Simulation summary

crystal & symmetry & functional & remark & result & lab value \\
\hline
SnTiO₄ & Cmmm & HSE06 & - & calculated smallest valence-to-conduction band separation at the same k-point 3.41 eV; calculated electronic band gap Eg with SOC included 3.41 eV; calculated spin-orbit-corrected direct band-gap energy 3.41 eV & - \\
MgCdZn2S4 & I-42m & HSE06 & - & calculated smallest valence-to-conduction band separation at the same k-point 3.21 eV; calculated electronic band gap Eg with SOC included 3.19 eV & - \\
Ba2TiVS6 & C2/m & HSE06 & - & calculated smallest valence-to-conduction band separation at the same k-point 0.31 eV & - \\
ZrH2Te & R3m & HSE06 & - & calculated smallest valence-to-conduction band separation at the same k-point 1.13 eV; calculated electronic band gap Eg with SOC included 0.55 eV; calculated spin-orbit-corrected direct band-gap energy 1.06 eV & - \\
PbCu₂Te₂O₆Cl₂ & P2₁ & r²SCAN+U & - & calculated smallest valence-to-conduction band separation at the same k-point 1.82 eV; calculated electronic band gap Eg with SOC included 1.73 eV & - \\
Ag₂GeSe₂S & Cmc2₁ & HSE06 & - & calculated smallest valence-to-conduction band separation at the same k-point 1.35 eV; calculated electronic band gap Eg with SOC included 1.06 eV & - \\
SrGe₂O₅ & C2/c & HSE06 & - & calculated smallest valence-to-conduction band separation at the same k-point 4.40 eV; calculated electronic band gap Eg with SOC included 4.35 eV & - \\
Sn₂ScCuS₅ & Cmc2₁ & HSE06 & - & calculated smallest valence-to-conduction band separation at the same k-point 1.15 eV; calculated electronic band gap Eg with SOC included 0.99 eV; calculated spin-orbit-corrected direct band-gap energy 1.15 eV & - \\
IO₂ & P2₁/c & HSE06 & - & calculated smallest valence-to-conduction band separation at the same k-point 2.95 eV; calculated electronic band gap Eg with SOC included 2.53 eV; calculated spin-orbit-corrected direct band-gap energy 2.93 eV & - \\
Sn₂KCs₂Cl₇ & I4/mmm & HSE06 & - & calculated smallest valence-to-conduction band separation at the same k-point 1.89 eV; calculated electronic band gap Eg with SOC included 1.66 eV; calculated spin-orbit-corrected direct band-gap energy 1.66 eV & - \\
C₉H₁₀O₄ & P1̄ & r²SCAN+rVV10 & - & calculated smallest valence-to-conduction band separation at the same k-point 3.39 eV & - \\
NpNa₂F₈ & I4/mmm & r²SCAN & - & calculated smallest valence-to-conduction band separation at the same k-point 0.84 eV; calculated electronic band gap Eg with SOC included 0.63 eV & - \\
C₇H₁₆N₂O₄S & P1̄ & r²SCAN+rVV10 & - & calculated smallest valence-to-conduction band separation at the same k-point 5.03 eV & - \\
kesterite Cu2ZnSnSe4 & I-4 & HSE06 & - & calculated smallest valence-to-conduction band separation at the same k-point 0.78 eV; calculated electronic band gap Eg with SOC included 0.70 eV; calculated spin-orbit-corrected direct band-gap energy 0.70 eV & band gap = 1.0 eV (kesterite, approximate value), band gap = 1.0 eV (tetragonal) \\
C₆H₄Cl₂N₂NiO & P2/c & HSE06 & - & calculated smallest valence-to-conduction band separation at the same k-point 2.83 eV & - \\
Cs2Mg3SiAs4 & C222 & HSE06 & - & calculated smallest valence-to-conduction band separation at the same k-point 1.95 eV; calculated electronic band gap Eg with SOC included 1.79 eV & - \\
AuAgNa₄As₂ & C2/m & HSE06 & - & calculated smallest valence-to-conduction band separation at the same k-point 1.03 eV; calculated electronic band gap Eg with SOC included 0.95 eV; calculated spin-orbit-corrected direct band-gap energy 0.97 eV & - \\
MnBaRbS₄ & P2₁/m & HSE06 & - & calculated smallest valence-to-conduction band separation at the same k-point 1.27 eV & - \\
AgHfB₂O₆ & C2/c & HSE06 & - & calculated smallest valence-to-conduction band separation at the same k-point 1.89 eV; calculated electronic band gap Eg with SOC included 1.81 eV & - \\
Tl₂K₃CsBr₆ & C2/m & HSE06 & - & calculated smallest valence-to-conduction band separation at the same k-point 4.54 eV; calculated electronic band gap Eg with SOC included 4.27 eV; calculated spin-orbit-corrected direct band-gap energy 4.27 eV & - \\
PuY₃Rb₃Te₈ & R3̄m & r²SCAN+rVV10 & - & calculated smallest valence-to-conduction band separation at the same k-point 0.47 eV; calculated electronic band gap Eg with SOC included 0.21 eV & - \\
Sm₂As₄O₉ & P1̄ & HSE06 & 4f levels left out & calculated smallest valence-to-conduction band separation at the same k-point 4.57 eV & - \\
Mn₃CoMgO₈ & R3̄m & HSE06 & - & calculated smallest valence-to-conduction band separation at the same k-point 2.60 eV & - \\
Ti₁₁O₁₄ & P1̄ & HSE06 & - & calculated smallest valence-to-conduction band separation at the same k-point 1.01 eV & - \\